With r²SCAN ΔSCF on r²SCAN+rVV10 geometries, we obtain for a C atom (bonded to 3 H and N; C-N 1.45 Å; one of 9 alike) of intact adsorbed Ta(NMe2)5 on pristine monoclinic HfO2(-111) (surface coverage 0.76 nm⁻²) (remark: its lab check passed, but had no case like this; partly dissociated, with a bond stretched by over 18%) a binding energy Eb of the carbon 1s level with respect to the vacuum level of the surface without adsorbates (calibrated to one measured line) of 290.80 eV.